formula	case	method	remark	result
F on O's site in amorphous InGaZnO4 of low density (5.24 g/cm³)	at an O site originally bonded to Ga at 1.80 Å, Ga at 1.87 Å, Zn at 1.95 Å	r2SCAN	a learned potential made the glass; not checked against measurements; one site in one model	energy of reaction of ½F$_2$ with the oxygen vacancy of charge 0 to give a filled site of charge +1 (Fermi level at the bottom of the conduction band, negative if energetically favourable) -4.39 eV; energy of reaction of ½F$_2$ with the oxygen vacancy of charge +2 to give a filled site of charge +1 (Fermi level at the bottom of the conduction band, negative if energetically favourable) -4.07 eV
OH-terminated α-quartz SiO$_2$(0001) with 9.7 geminal OH groups per nm²	ordered monolayer of the silanetriol C12H28O3Si (O-H* + R-Si(OH)3 → O-Si(OH)2R* + H2O, R = dodecyl)	rev-vdW-DF2	this kind of calculation missed its lab check; the silanes aren't cross-linked; at one density or more, includes a rearrangement of the surface	molecular surface concentration (3.25 or 4.87, whichever has the lower energy per molecule) 4.87 molecules/nm²